DFT results

formula, space group, case, theory, remark, result
GaAl(BO3)2, P2/c, -, HSE06, -, computed least direct gap 7.05 eV; computed band gap with spin-orbit coupling 7.04 eV
Ni(BF4)F, P-1, (110) face, r2SCAN+U+rVV10, -, surface energy 0.4 J/m2
NaYCo6F16, I422, -, r2SCAN+U, -, volume 11 Å³/atom
LiFe2Ir4Ga, I4_1/amd, (110) face, r2SCAN, -, surface energy 2.4 J/m2
Li6Nb2O7, P-1, (001) face, r2SCAN, -, surface energy 0.6 J/m2
Al13O20, C2/m, -, r2SCAN, the magnetic order is undecided, largest atomic moment 0.24 μB; magnetisation 0.04 T; size of the spin polarisation at Fermi level 100 %; lead of parallel spins over the best other order 0.0 meV per magnetic atom
Pd6Au3In, R-3m, -, r2SCAN, -, shear modulus 36 GPa; Young's modulus 101 GPa
Zr3Re2OsSi2B, Amm2, -, r2SCAN, -, bulk modulus 228 GPa
HgZn2Te3, Cc, interstitial H, "r2SCAN+rVV10, against HSE06's band edges", -, "defect's donor level, below the conduction-band bottom 0.47 eV; defect's acceptor level, above the valence-band top 0.96 eV; defect's deepest level, from the nearer band edge 0.47 eV; formation energy of interstitial H⁺ at the valence-band top 1.13 eV"
Sr2CaGeI2, C2/m, "(001) face, slab: large", the study of adsorption in HSE06 (starting from r2SCAN+rVV10's structures), -, adsorption energy of CO by HSE06 -0.51 eV
LiNb6O12, P1, -, r2SCAN, the magnetic order is undecided, largest atomic moment 0.14 μB; magnetisation 0.01 T; size of the spin polarisation at Fermi level 6 %
In2Ga7Te9, C2/m, Cd incorporated on the In sublattice, "r2SCAN+rVV10, against HSE06's band edges", -, "defect's acceptor level, above the valence-band top 0.37 eV; defect's deepest level, from the nearer band edge 0.37 eV; peak energy of the acceptor's emission 1.31 eV; defect's classical barrier to capture 2.98 eV"
Mg3ZnTe4, Pmn2_1, Sb incorporated on the Te sublattice, "r2SCAN, against HSE06's band edges", -, "defect's donor level, below the conduction-band bottom 2.45 eV; dopant acceptor level above the valence-band top 0.96 eV; defect's deepest level, from the nearer band edge 0.96 eV"
InAlCl4, I4_1/a, -, r2SCAN, -, magnetic moment 0.0 μB/atom
CuAl4Ge4P7, F-43m, -, r2SCAN+rVV10, -, magnetic moment 0.0 μB/atom
KSr2Cr4P4, P4mm, -, r2SCAN+rVV10, -, formation energy -0.7 eV/atom